We ran HSE06-D3(BJ)//r2SCAN+rVV10 on the reaction O-SiH(OH)2* + H2O → O-Si(OH)3* + H2 (co-reactant's ligand exchange; following O-H* + SiH(NMe2)3 → O-SiH(NMe2)2* + HNMe2 and then O-SiH(NMe2)2* + H2O → O-SiH(NMe2)(OH)* + HNMe2 and then O-SiH(NMe2)(OH)* + H2O → O-SiH(OH)2* + HNMe2; the grafted Si is bonded to one O of the surface) on α-cristobalite SiO2(101) with 4.9 single silanols per nm² (1.63 nm² cell) (remark: r2SCAN+rVV10 missed its lab check on barriers; a higher saddle may lie on the way) and found that its barrier height ΔE‡ referenced to the adsorbed reactant state is 1.88 eV, its TS energy relative to isolated reactants is 1.14 eV and its backward activation energy from the adsorbed product complex is 2.04 eV.